{"formula": "MoO3", "sg": "R-3c", "xc": "vdW-DF", "remark": "doubtful: it includes the strain energy of another functional's geometry", "E_f [eV/atom]": -2.08, "expt.": "MoO3 (orthorhombic MoO3 type, Pnma): formation enthalpy = -180.3 kcal/mol (298 K)"}
{"formula": "SnRhZr6", "sg": "#200", "xc": "PET-OMat-S (machine-learned potential)", "E_f [eV/atom]": -0.35}
{"formula": "SrPdSi3", "sg": "I4mm", "xc": "RPA@r2SCAN", "remark": "doubtful: it includes the strain energy of another functional's geometry", "E_f [eV/atom]": -0.48}
{"formula": "Cu2FeBr4", "sg": "I-42m", "xc": "r2SCAN+rVV10", "E_f [eV/atom]": -0.64}
{"formula": "CuAsSe", "sg": "#164", "xc": "r2SCAN+D3(BJ)", "E_f [eV/atom]": -0.09}
{"formula": "ordered MgS0.8Te0.2", "sg": "#119", "xc": "r2SCAN+D3(BJ)", "E_f [eV/atom]": -1.55}
{"formula": "RbNaLi2S2", "sg": "P4mm", "xc": "HSE06", "remark": "doubtful: it includes the strain energy of another functional's geometry", "E_f [eV/atom]": -1.27}
{"formula": "TaGeSi", "sg": "#22", "xc": "r²SCAN", "E_f [eV/atom]": -0.26}
{"formula": "Mg2LuAg", "sg": "F-43m", "xc": "r²SCAN", "E_f [eV/atom]": -0.14}
{"formula": "Mg2Ge4TeS2Se3", "sg": "Cm", "xc": "PET-OMAD-S (machine-learned potential)", "E_f [eV/atom]": -0.53}
{"formula": "1T-CrTe2", "sg": "#164", "xc": "rVV10", "E_f [eV/atom]": -0.13}
{"formula": "Pt8IrMo", "sg": "#83", "xc": "WC", "remark": "doubtful: it includes the strain energy of another functional's geometry", "E_f [eV/atom]": -0.14}
{"formula": "HIrS2", "sg": "#160", "xc": "MACE-MPA-0 (machine-learned potential)", "remark": "doubtful: it relaxed to a cell whose proportions differ from the given one's by over 8%", "E_f [eV/atom]": -0.32}
{"formula": "Tl2FBr", "sg": "#166", "xc": "GGA-PBEsol", "E_f [eV/atom]": -1.24}
{"formula": "YAgSSe", "sg": "Cmm2", "xc": "MACE-MPA-0 (machine-learned potential)", "E_f [eV/atom]": -1.29}
{"formula": "Al2GaIn2Sb5", "sg": "#160", "xc": "rVV10", "remark": "doubtful: it includes the strain energy of another functional's geometry", "E_f [eV/atom]": -0.10}
{"formula": "Ag2ZnSnS3Te", "sg": "Cm", "xc": "r²SCAN", "E_f [eV/atom]": -0.42}
{"formula": "AlMn2Fe2", "sg": "#166", "xc": "PET-OMat-S (machine-learned potential)", "E_f [eV/atom]": -0.09}
{"formula": "Zr2PdAuCu2In2", "sg": "P-4m2", "xc": "OFR2", "E_f [eV/atom]": -0.46}
{"formula": "Ti3C2", "sg": "#166", "xc": "MACE-MPA-0 (machine-learned potential)", "E_f [eV/atom]": -0.78}
{"formula": "Sn2Hf2O", "sg": "#164", "xc": "TPSS", "E_f [eV/atom]": -1.00}
{"formula": "NiV2O6", "sg": "C2/m", "xc": "vdW-DF", "remark": "doubtful: it includes the strain energy of another functional's geometry", "E_f [eV/atom]": -2.17}
{"formula": "In3Al2N2Sb3", "sg": "R3m", "xc": "r²SCAN", "E_f [eV/atom]": 0.03}
{"formula": "Ga2SbTeSe3", "sg": "#8", "xc": "r²SCAN", "E_f [eV/atom]": -0.38}